DFT results

crystal & symmetry & method & energy relative to the composition-weighted average of AgF and LiF in their Pm-3m forms [meV/atom] \\
\hline
LiAgF2 & P4/mmm & PBE & 129.5 \\